Computed values

Formula, Case, Theory, Remark, Result
oxygen interstitial close to the amorphous SiO2/amorphous InGaZnO4 interface, "depth of 1.6 Å in amorphous SiO2 from interface 2, 2 O neighbor(s) in charge state +2, 2 Si neighbor(s) in charge state -2", HISS, one site in one model; the defect moves or rebonds away from this site; not converged with the cell's size; the same calculation in HSE06 missed its lab check, transition level above valence band of amorphous InGaZnO4 (0/-2) 2.77 eV
substitutional nitrogen (N_O) with additional fluorine near the a-Al2O3/a-InGaZnO4 heterointerface, 0.2 Å from interface 1 on the amorphous InGaZnO4 side, r2SCAN, one site in one model; one charge is only metastable; the glass itself may hold the carrier; includes a wider rearrangement of the stack; the same calculation in HSE06 missed its lab check, transition level above valence band of amorphous InGaZnO4 (+2/+1) 1.59 eV; transition level above valence band of amorphous InGaZnO4 (+1/0) 2.06 eV; transition level above valence band of amorphous InGaZnO4 (+1/-2) 1.72 eV